{"compound": "hexagonal Hf₆FeSb₂", "space_group": "P6̄2m", "method": "MACE-MPA-0 (machine-learned potential)", "formation energy [eV/atom]": -0.45}
{"compound": "monoclinic NbWS₂Se₂", "space_group": "Pm", "method": "MACE-MPA-0 (machine-learned potential)", "remark": "doubtful: it includes the strain energy of another functional's geometry", "formation energy [eV/atom]": -0.80}
{"compound": "Na2ThF6", "space_group": "P-62m", "method": "r2SCAN+D4", "remark": "doubtful: it includes the strain energy of another functional's geometry", "formation energy [eV/atom]": -3.86}
{"compound": "tetragonal CsPbICl₂", "space_group": "P4/mmm", "method": "PBE+D3(BJ)", "formation energy [eV/atom]": -1.50}
{"compound": "cubic Sr₄SeS₃", "space_group": "Pm3̄m", "method": "PET-OMat-S+D3(BJ) (machine-learned potential)", "formation energy [eV/atom]": -2.26}
{"compound": "Ga3SbAs2", "space_group": "P3m1", "method": "PET-OMat-S+D3(BJ) (machine-learned potential)", "formation energy [eV/atom]": -0.19}
{"compound": "Ni2B", "space_group": "I4/mcm", "measured": "formation enthalpy = -63.8 kJ/mol (tetragonal, 298 K)", "method": "DFT (LDA)", "remark": "doubtful: it includes the strain energy of another functional's geometry", "formation energy [eV/atom]": -0.32}
{"compound": "monoclinic Pb₃CdZnSe₅", "space_group": "Cm", "method": "PET-OMat-S (machine-learned potential)", "formation energy [eV/atom]": -0.50}